DFT results

Calculations on the (110) surface of NiVO4 [C2/c] (13.6 Å film) with HSE06 (remark: doubtful: the run may have ended in a false, metastable or unconverged electronic or spin state) yield a net magnetic moment of 0.22 μB per atom. With HSE06, we obtain for Cs3RbPd2Se4 [Cm] a volume of 32.1 Å³ per atom. Calculations on a (101) film of Sr2Sb2Te (about 12 Å thick (on the ordered crystal's own axes), with Nb for the outermost Sb) with HSE06 yield a work function of 2.68 eV. With PBEsol, we obtain for tetragonal Ta8Nb [I4/mmm] a density of states within about 0.4 eV of the Fermi level of 1.321 states/eV per atom. With HISS, we obtain for the (0 1 0) monoclinic Sc2MnNiO6 surface [P21/c] (slab thickness = 10.7 Å) (remark: not the ground state) a net magnetic moment of 0.50 μB per atom. With PBEsol+D3, we obtain for monoclinic CuCd2GaTe2S2 [C2] a theoretical band gap of 0.54 eV. With rVV10, we obtain for a sheet of monoclinic AgBrCl [Cm] (4-layer slab) a cleavage energy of 0.35 J/m². With r²SCAN+D3(BJ), we obtain for a Sb atom occupying a Te lattice site (Sb_Te) (next to 3 Ta) in trigonal Hf2TaS4Te2 [P3m1] (substituted fraction x = 1/8) (remark: doubtful) a substitution energy of 0.84 eV.